Computed values

PBEsol+D3 run on Cu2CdGeSe2S2 (P1) finished: Cu2CdGeSe4–Cu2CdGeS4 mixing energy (I-4 endmembers as reference) = 1.687 meV per atom